r2SCAN+D3(BJ) predicts that monoclinic C2H6Hg (No. 14) (remark: doubtful) has a hole effective mass (harmonic mean over directions) of 2.135 mₑ. PET-OMat-S (machine-learned potential) gives orthorhombic Co1 Ni5 Pt6 (No. 71) a bulk modulus B0 of 206 GPa. LDA gives monoclinic Ba2 O4 Si1 (No. 11) a calculated min. direct gap of 4.307 eV. HSEsol predicts that rhombohedral Al1 Ga1 Se2 Te1 (No. 160) has a calculated energy band gap of 0.7 eV. r2SCAN gives orthorhombic As1 Ta1 (No. 63) a cell volume per atom of 17 Å³/atom. SevenNet-0 (machine-learned potential) gives In2Al2B3N7 (Imm2) a bulk modulus B0 of 226 GPa. GW (G0W0 from r2SCAN) gives rhombohedral Ag3 Na3 Sb2 (No. 166) an onset of the high-absorption region (α ≥ 10/μm) of 1.274 eV, a 589 nm reflectivity of 49.70 %, a n(589 nm) of 4.420, a k at 589 nm of 2.403, a n(193 nm) of 0.912 and a k at 193 nm of 1.616. r2SCAN predicts that Mg2Cd2S3Se (Cmm2) has a calculated energy band gap of 2.4 eV.